Computed values

| Formula | Space group | Theory | Result |
|---|---|---|---|
| tetragonal Hf$_2$Au$_3$Li | P4mm, No. 99 | DFT-r2SCAN | density of states within about 0.2 eV of the Fermi level 0.503 states/eV per atom; Drude plasma energy (mean over directions) 3.095 eV; Drude plasma energy (in the basal plane) 3.469 eV; Drude plasma energy (along c) 2.160 eV; resistivity times mean free path, ρλ (mean over directions) 26.30 10⁻¹⁶ Ω m²; resistivity times mean free path, ρλ (in the basal plane) 21.92 10⁻¹⁶ Ω m² |
| tetragonal RuCd$_2$ | I4/mcm, No. 140 | WC | density of states within about 0.4 eV of the Fermi level 0.659 states/eV per atom |